Simulation summary

Calculations on the gas-phase formation of WHBr4 and SiBr(CH3)3 from WBr5 and SiH(CH3)3 via ligand exchange with PBE0-D3(BJ)//ωB97X-D3(BJ) (remark: not checked against measurements; strong spin-orbit coupling is left out) yield an activation enthalpy at 298 K (from separated reactants, doublet path) of 9.3 kJ/mol. With DD-PBE0 on HSE06 geometries, we obtain for a defect pair of Si incorporated on the Al sublattice and Zr incorporated on the Al sublattice in 2H-aluminum nitride (charge 0, spin 1, about C1 symmetry, nucleus: Al with 4 N at 1.87 to 1.92 Å, 2.88 Å from the atom with the most spin) (remark: the isotropic part lacks core polarization) an isotropic ²⁷Al hyperfine coupling a of 7.28 MHz and an axial ²⁷Al hyperfine coupling b (A∥ = a + 2b) of 0.60 MHz.